DFT results

We ran HSE on Sn on In's site next to Zn on Ga's site in InGaZnO4 [P2/m] (Ga and Zn ordered in rows, charge +1, spin 1/2, on the In site with 6 O at a mean 2.19 Å, about Cs symmetry, nucleus: Zn with 4 O at 1.97 Å, part of the defect, 2.52 Å from the atom with the most spin) (remark: the isotropic part lacks core polarization) and found that its ⁶⁷Zn A-tensor principal value closest to zero is -15.0 MHz, its ⁶⁷Zn principal hyperfine coupling constant (intermediate in magnitude) is -20.8 MHz and its largest-magnitude principal value of the ⁶⁷Zn hyperfine tensor is -21.4 MHz.
We ran HSE on an oxygen–zinc divacancy (V_O–V_Zn) in zincite (ZnO) (charge +2, spin 1, about Cs symmetry, nucleus: Zn with 4 O at 1.94 to 2.01 Å, 2.01 Å from the atom with the most spin, mean of 2 alike, the higher in isotropic coupling's size of 2 such) (remark: the isotropic part lacks core polarization) and found that its ⁶⁷Zn A-tensor principal value closest to zero is -7.35 MHz, its ⁶⁷Zn principal hyperfine coupling constant (intermediate in magnitude) is -10.9 MHz and its largest-magnitude principal value of the ⁶⁷Zn hyperfine tensor is -11.1 MHz.